Calculations on Y2In3Ga3As8 (P3m1) with mTASK yield a reciprocal of the direction-averaged inverse hole effective mass of 0.228 m_0.